Computed values

Within r²SCAN, MnZr₃O₄F₆ (space group No. 225) is found to have a net moment of 0.0 μB per atom.
Within PET-MAD-S 1.6 (machine-learned potential), Pb₂AsP (space group No. 38) is found to have a lowest optical phonon at the zone centre (negative if imaginary) of 27.22 cm⁻¹.
Within r²SCAN, CsCrAs₂S₇ (space group No. 5) (remark: not the ground state) is found to have a hole mass (harmonic mean over directions) of 3.931 m_e and a largest spin moment on one atom of 2.836 μB.
Within PET-OMAD-S (machine-learned potential), Ti4Ru3Cu (space group C2/m) is found to have a volume of 14 Å³ per atom.
FeNb₂Ga₂ (space group No. 127) was studied in r2SCAN+SOC, where its net moment equals 0.5 μB per atom.
Sc2In2P3F3 (space group C2) (+3% uniaxial strain along [010]) was studied in GW (G0W0@PBE), where its calculated smallest direct gap equals 1.453 eV.
TiTaNiAl₅ (space group No. 3) was studied in PET-OMat-S (machine-learned potential), where its shear modulus (Hill average) equals 67.87 GPa, its Young's modulus (Hill average) equals 172.3 GPa, its Poisson's ratio (Hill average) equals 0.270, its longitudinal speed of sound in a polycrystal equals 6.121 km/s, its transverse speed of sound in a polycrystal equals 3.438 km/s and its elastic Debye temperature equals 459.1 K.
Within DFT-LDA, CaSc2In4 (space group I4/mmm) is found to have a calculated band gap of 0.0 eV.
Ni₇Al (space group No. 225) was studied in SevenNet-0 (machine-learned potential), where its bulk modulus equals 193 GPa.
Within GGA-PBEsol, Nb₅Mn₄Ni (space group No. 123) is found to have a calculated band gap of 0.0 eV.
Within r²SCAN, Mo₄Ru₃Ni₃ (space group No. 156) is found to have an energy of formation of 0.2 eV per atom.
Within r2SCAN+D3(BJ), V2CAs2 (space group R-3m) (+0.75% biaxial strain in the (0001) plane) is found to have a volume of 15 Å³ per atom.